DFT results

ZrNi4In in F-43m / r2SCAN / formation energy from the elements: -0.38 eV atom⁻¹
BiCs$_{3}$S$_{4}$ in Pnma / r2SCAN+rVV10 / elastic shear modulus: 8 GPa / E-modulus: 20 GPa